{"formula": "ordered Hf0.5Zr0.5SSe", "sg": "Cm", "case": "2D sheet, 3-layer stack", "xc": "vdW-DF3-opt2", "electron affinity [eV]": 5.35}
{"formula": "Hf2Pt2S3Se5", "sg": "Cm", "case": "sheet, 1 layer", "xc": "HSE06+D3", "remark": "doubtful", "electron affinity [eV]": 4.67}
{"formula": "magnesium fluoride", "case": "(110)-oriented slab, approx. thickness 10 Å, Br instead of the outermost F", "xc": "hybrid DFT (HSE06)", "electron affinity [eV]": 3.27}
{"formula": "CsNaZnS2", "case": "(001) film, about 8 Å thick (on the ordered crystal's own axes), with Se for the outermost S", "xc": "DFT-PBEsol", "electron affinity [eV]": 2.54}
{"formula": "K2VBr6(110)", "sg": "C2/m", "case": "film 11.7 angstroms in thickness", "xc": "HISS", "remark": "doubtful: this k-mesh is coarse for a metal", "electron affinity [eV]": 5.06}
{"formula": "InAl2As3(100)", "sg": "Pmn21", "case": "film 12.3 angstroms in thickness", "xc": "HISS", "electron affinity [eV]": 3.91}
{"formula": "MgGa2Te4(101)", "sg": "I-42m", "case": "film 16.1 angstroms in thickness", "xc": "hybrid DFT (HSE06)", "electron affinity [eV]": 4.14}
{"formula": "NaLi4NBr2(11-20)", "sg": "R-3m", "case": "film 3.8 angstroms in thickness", "xc": "DFT-PBEsol", "electron affinity [eV]": 2.08}
{"formula": "BiSb3SeTe5", "case": "2D sheet", "xc": "DFT-PBEsol", "remark": "doubtful", "electron affinity [eV]": 4.31}
{"formula": "Mg2Pb2SnS5(11-20)", "sg": "R3m", "case": "film 7.9 angstroms in thickness", "xc": "vdW-DF2", "remark": "doubtful: the cells may differ in a second way, such as a distortion that only some of them made, so their differences needn't come from the stated change", "electron affinity [eV]": 3.55}
{"formula": "MgAg2SiTe4(100)", "sg": "I-42m", "case": "film 12.6 angstroms in thickness", "xc": "DFT (r2SCAN)", "electron affinity [eV]": 4.80}
{"formula": "AlNbO4", "sg": "C2/c", "case": "(010) surface, 10.1 Å film", "xc": "hybrid DFT (HSE06)", "electron affinity [eV]": 3.55}
{"formula": "ordered Mg0.8Cd0.2Te(11-20)", "sg": "R3m", "case": "film 9.1 angstroms in thickness", "xc": "DFT (r2SCAN)", "electron affinity [eV]": 3.21}
{"formula": "YScCu2O4(11-20)", "sg": "P-3m1", "case": "film 5.0 angstroms in thickness", "xc": "optPBE-vdW", "electron affinity [eV]": 2.45}
{"formula": "calcium iodide", "case": "substitutional Se on the I site (SeI) in a sheet, 1-in-24 replacement", "xc": "r2SCAN+rVV10", "electron affinity [eV]": 5.86}
{"formula": "Cs2AgVS4(010)", "sg": "Fddd", "case": "film 10.5 angstroms in thickness", "xc": "DFT-PBEsol", "electron affinity [eV]": 3.84}
{"formula": "InAl3P3Sb", "sg": "R3m", "case": "(11-20) surface, 8.1 Å film", "xc": "HSEsol", "electron affinity [eV]": 4.01}
{"formula": "ordered Mg0.25Cd0.5Zn0.25S(11-20)", "sg": "R3m", "case": "film 6.0 angstroms in thickness", "xc": "GAM", "electron affinity [eV]": 3.68}
{"formula": "ordered Hg0.8Zn0.2Se0.8Te0.2(010)", "sg": "Imm2", "case": "film 8.7 angstroms in thickness", "xc": "DFT (r2SCAN)", "electron affinity [eV]": 4.53}
{"formula": "ordered Mg0.5Cd0.5S0.75Te0.25(11-20)", "sg": "R3m", "case": "film 4.2 angstroms in thickness", "xc": "DFT-PBEsol", "electron affinity [eV]": 3.55}
{"formula": "orthorhombic yttrium nickelate(001)", "case": "film 7.7 angstroms in thickness", "xc": "hybrid DFT (HSE06)", "electron affinity [eV]": 5.72}
{"formula": "CaHgBr2", "sg": "R-3m", "case": "(11-20) surface, 18.7 Å film", "xc": "DFT-PBEsol", "remark": "doubtful: the cells may differ in a second way, such as a distortion that only some of them made, so their differences needn't come from the stated change", "electron affinity [eV]": 2.70}
{"formula": "ordered K1.5Na1.5Bi(11-20)", "sg": "P3m1", "case": "film 14.1 angstroms in thickness", "xc": "hybrid DFT (HSE06)", "electron affinity [eV]": 2.51}
{"formula": "Sb2S3", "sg": "P21/m", "case": "sheet, 2 layers", "xc": "EV93", "electron affinity [eV]": 3.43}